Simulation summary

r2SCAN+rVV10 predicts that a free-standing (111) film of 5 cation layers cut from non-polar orthorhombic (Pbcn) ZrO2 (indexed on a 5.0 × 5.6 × 5.2 Å cell, in-plane lattice relaxed, with areas as cut, bare) (remark: not checked against measurements; the Pbcn crystal isn't quite a minimum; the film left that phase as it relaxed, and what it became depends on the search; the k-mesh can miss a band edge) has an IP (average of both sides) of 7.16 eV, a mean of the top- and bottom-surface EAs of 2.71 eV and a theoretical band gap (counting any surface states) of 4.45 eV. one-shot HSE06 on r2SCAN+rVV10 orbitals and geometries gives a vacuum-separated HfO2 (110) slab containing 2 cation planes and constructed from the tetragonal structure (space group P42/nmc) (H2O adsorbed on both surfaces at 2 per 26 Å² each, indexed to lattice parameters 3.6, 3.6 and 5.2 Å) (remark: this method missed its lab check; sensitive to the arrangement of H; the k-mesh can miss a band edge) an average bulk-referenced IP of the two surfaces of 6.50 eV. HSE06 on r2SCAN+rVV10 geometries predicts that a vacuum-separated Hf0.5Zr0.5O2 (011) slab containing 8 cation planes and constructed from the nonpolar orthorhombic structure (space group Pbcn) (bare slab with cations ordered in alternating Hf and Zr planes, Miller indices for a 4.9 × 5.7 × 5.2 Å cell) (remark: this method missed its lab check; the k-mesh can miss a band edge) has a bulk-referenced IP of the surface with the higher vacuum energy of 8.77 eV and a bulk-based ionization potential (IP) of the surface with lower E_vac of 8.48 eV. r2SCAN+rVV10 gives a (001)-oriented freestanding β-Ga2O3 (C2/m) film 6 cation layers thick (Miller indices referred to a 12.2 × 3.0 × 5.8 Å cell, 2×1 surface cell, 2 NH3 adsorbed per 37 Å² cell on each surface) (remark: not checked against measurements; sensitive to the arrangement of H; the k-mesh can miss a band edge) an ionization energy of the surface with the higher vacuum level of 6.11 eV, an ionization potential (IP) at the face with the lower vacuum level of 5.68 eV, an electron affinity (EA) at the higher-vacuum-level face of 3.27 eV, an E_vac − E_CBM on the side where the vacuum level is lower of 2.84 eV and a theoretical band gap (counting any surface states) of 2.84 eV.